Calculated properties

compound & case & theory & remark & stable charge state throughout the Si band gap [e] \\
\hline
vacant O site near the junction of HfO₂ with the (001) surface of Si & 1.1 Å into amorphous HfO₂ from interface 1, the upper Si(001) face against HfO₂ & TASK & one site in one model; shallow levels aren't counted & 0.00 \\
a regular Si atom (as a self-trapping site) near the interface of SiO2 on Si(110) & 4.4 Å into the amorphous SiO2 from interface 1, at a site bonded to 4 O & HSE06 & one site in one model; shallow levels aren't counted & 0.00 \\